Simulation summary

T-phase (P42/nmc) Hf$_{0.5}$Zr$_{0.5}$O$_2$ (101) film with 6 layers of metal ions and vacuum on both sides, hkl referred to a 3.6×3.6×5.2 Å cell, Hf/Zr alternating planes, clean surfaces, 1 Mg substituting Hf and 1 O vacancy per 45 Å², dopants in the topmost cation layer; PBEsol on r2SCAN+rVV10 geometries (remark: the same calculation in r2SCAN+rVV10 missed its lab check; the doped film is only metastable; includes the doped film's leaving its phase with the dopants in the middle); segregation energy from the film's middle (negative if favorable) -0.181 eV per Mg